r²SCAN+rVV10 predicts that the etch step *Hf + *OH + HCl(g) → *Hf-Cl + H2O(g) (HCl turning OH into H2O) on amorphous HfO2 with 6.7 OH per nm² (1.19 nm² cell) (remark: one patch of a glass that a learned potential made) has a zero-point correction to the reaction energy (from the separated reactants to the separated products) of 0.06 eV.
r²SCAN+rVV10 predicts that the reaction O-SiH(NMe2)2* + OH → O-SiH(NMe2)(NMeCH2)* + H2O (hydrogen abstraction by a radical; following O-H* + SiH(NMe2)3 → O-SiH(NMe2)2* + HNMe2; the grafted Si is bonded to one O of the surface) on α-cristobalite SiO2(101) with 4.9 single silanols per nm² (1.63 nm² cell) has a zero-point correction to the reaction energy (from the separated reactants to the separated products) of -0.05 eV.